Calculated properties

| formula | symmetry | case | functional | remark | result | measured |
|---|---|---|---|---|---|---|
| KNaGe2H6 | Pm | - | r2SCAN+D3(BJ)-ATM | - | electron effective mass 0.39 electron masses | - |
| Ta4Cr3 | P6/mmm | +1.2% uniaxial strain along [0001] | HSE06 | without LO-TO splitting | highest zone-center phonon 311 cm⁻¹ | - |
| hexagonal ZrPt₆Si₄ | P6̄m2 | - | PET-OMat-S (machine-learned potential) | - | formation energy -0.77 eV per atom | - |
| KTaO3 | Pm-3m | started as P4mm | PBEsol | - | energy relative to the Pm-3m structure 0.00 meV/atom; Poisson's ratio (Hill average) 0.239; longitudinal speed of sound in a polycrystal 7.325 km/s; transverse speed of sound in a polycrystal 4.290 km/s; elastic Debye temperature 606.9 K | Poisson's ratio 0.27, Debye temperature 594 K (cubic perovskite, from elastic constants, low-temperature limit) |
| SnGe | P-6m2 | +1.5% uniaxial strain along [0001] | MS0 | - | density of states within about 0.2 eV of the Fermi level 0.032 states/eV per atom | - |
| YAuCuSi2 | I-4m2 | - | HSE06 | - | calculated band gap 0.00 eV | - |
| tetragonal VPd₇ | I4/mmm | +2% strain along the [110] axis, no transverse cell relaxation | TASK | - | density of states within about 0.2 eV of the Fermi level 0.825 states/eV per atom | - |
| hexagonal ZrVAs₂ | P6₃mc | in the unit cell of ZrTiAs₂ | AM05 | - | density of states within about 0.2 eV of the Fermi level 0.974 states/eV per atom; spin polarisation near the Fermi level 59.62 %; largest spin moment on one atom 1.405 μB | - |
| Ti2GeO | R-3m | - | PBEsol | doubtful: the cell is unstable against strain in DFT | elastic constant C11 169.1 GPa; elastic constant C12 146.5 GPa; elastic constant C13 162.2 GPa; elastic constant C33 262.3 GPa; elastic constant C44 -47.39 GPa | - |
| orthorhombic IrPt | Pmma | - | HSE06 | - | formation energy 0.23 eV per atom | - |
| Au2Al2S2TeSe | P1 | - | PET-OMAD-S (machine-learned potential) | - | lowest optical phonon at the zone centre (negative if imaginary) 36.18 cm⁻¹ | - |
| hexagonal CaAgBi | P6₃mc | - | PET-OMat-S (machine-learned potential) | - | volume 27.5 Å³ per atom | - |